DFT results

formula; case; functional; remark; result
C substituting for Si close to the interface between SiO2 and 4H-SiC(11-20); layer: amorphous SiO2, distance from interface 2: 0.6 Å, bonded atoms: 1 C + 3 O; HSE06; "one site in one model; this method missed its lab check"; effective correlation energy U (charge +1) -0.33 eV
O vacancy near the amorphous Y2O3/amorphous SiO2 interface; 3-coordinated site (all Y) in amorphous Y2O3, 4.3 Å away from interface 1; HSE06; "one site in one model; a lower structure may be missing; this method missed its lab check"; effective correlation energy U (charge +1) 0.54 eV
an O vacancy near the interface of amorphous Al2O3 on β-Ga2O3(-201); 3.4 Å into the amorphous Al2O3 from interface 1, at a site bonded to 3 Al; HSE06; "one site in one model; a lower structure may be missing; this method missed its lab check"; effective correlation energy U (charge +1) -0.86 eV
N on O's site near the interface of amorphous HfO2 on amorphous InGa3Zn2O8; 1.5 Å into the amorphous InGa3Zn2O8 from interface 1, at a site bonded to 2 Ga + 1 Hf; TASK; "one site in one model; a nearby site is lower; a lower state of another sort isn't counted; includes a wider rearrangement of the stack; not converged with the cell's size; an unsure charge correction; its depth differs with its charge; the same calculation in HSE06 missed its lab check"; "effective correlation energy U (charge +4) 0.40 eV; effective correlation energy U (charge +3) 0.75 eV"
O interstitial (O_i) near the interface, m-HfO2(001) on a-SiO2; 2.2 Å into the monoclinic HfO2 from interface 1, bonded to 2 Hf + 1 O at charge +2, bonded to 2 Hf + 1 Si at charge -2; r2SCAN; "one site in one model; the defect moves or rebonds away from this site; not converged with the cell's size; its depth differs with its charge; the same calculation in HSE06 missed its lab check"; "effective correlation energy U (charge +1) 0.71 eV; effective correlation energy U (charge 0) 0.23 eV; effective correlation energy U (charge -1) -0.31 eV"
O vacancy near the amorphous HfO2/amorphous In2O3 interface; 2-coordinated site (all Hf) in amorphous HfO2, 5.4 Å away from interface 1; TASK; "one site in one model; a nearby site is lower; a lower state of another sort isn't counted; not converged with the cell's size; a lower structure may be missing; the same calculation in HSE06 missed its lab check"; effective correlation energy U (charge +1) -0.41 eV
extra oxygen atom in an interstitial position near the Al2O3/SiC(0001) boundary (4H polytype); 5.2 Å past interface 2 into amorphous Al2O3 on the 4H-SiC(000-1) C face, bonds to 2 Al when charged 0, to 3 Al when charged -2; TASK; "one site in one model; the defect moves or rebonds away from this site; its depth differs with its charge; the same calculation in HSE06 missed its lab check"; effective correlation energy U (charge -1) -0.38 eV
interstitial Si near the interface of Si4O5N2 on Si(001); Δz = 1.6 Å into Si from interface 1, 5 Si bonded in the +2 state, 4 Si in the -1 state; HSE06; "one site in one model; the defect moves or rebonds away from this site; this method missed its lab check"; effective correlation energy U (charge 0) 1.09 eV
GeO2/Ge(001) interface with a nearby oxygen vacancy; 2-coordinated site (all Ge) in amorphous GeO2, 0.4 Å away from interface 1; TASK; "one site in one model; the same calculation in HSE06 missed its lab check"; "effective correlation energy U (charge 0) 1.78 eV; effective correlation energy U (charge -1) -0.55 eV"
O_i defect in amorphous Ga-Zn oxide, cation ratio Ga:Zn = 1:2; at a site where it rests at charge 0 as a peroxide ion, with O bonded to Zn at 1.97 Å, Zn at 2.04 Å, Zn at 2.20 Å, and O bonded to Zn at 2.01 Å, Ga at 2.20 Å, Zn at 2.50 Å; DD-PBE0; "a learned potential made the glass; not checked against measurements, and a related check on crystals missed; a single hole may be bound too weakly; one site in one model"; effective correlation energy U -0.95 eV
H at an interstitial site near the interface between (001)-oriented silicon and its SiO2 overlayer in model 2; 1.2 Å into the Si from interface 1, bonded to 2 Si at charge +1, bonded to 1 O at charge -1; HISS; "one site in one model; the H stays a proton, with its electrons on the stack's own atoms; the same calculation in HSE06 missed its lab check"; effective correlation energy U (charge 0) 0.50 eV
O monovacancy near the interface of Al2O3-capped, As-terminated In0.5Ga0.5As(001); 5.2 Å from the upper As-terminated (001) face of In0.5Ga0.5As, interface 1, into amorphous Al2O3, 3 Al bonded; r2SCAN; "one site in one model; not converged with the cell's size; a lower structure may be missing; the same calculation in HSE06 missed its lab check"; effective correlation energy U (charge +1) -0.12 eV